First-principles data

RPBE//rev-vdW-DF2 run on Ru(PF₂)₂(PF₃) on Ru(0001) (remark: the same calculation in rev-vdW-DF2 missed its lab check; a ligand is bound by another atom than usual) finished: formation energy relative to Ru(s), HF(g), PH₃(g) and H₂(g) = -5.04 eV
r2SCAN+rVV10//rev-vdW-DF2 run on CH₃N(CH₂)NH₂ on Mo(110) (remark: the same calculation in rev-vdW-DF2 missed its lab check) finished: ΔE_f (vs. CH₄(g), NH₃(g), H₂(g)) = 1.70 eV